Q: What does r²SCAN give for annealed hcp Ru(11-20) surface with 16.3 randomly deposited O atoms per nm² (averaged over 2 independent structures, in-plane cell area 80 Å²)?
A: The mean Ru–O bond distance across the interface between added atoms and substrate is 2.00 Å.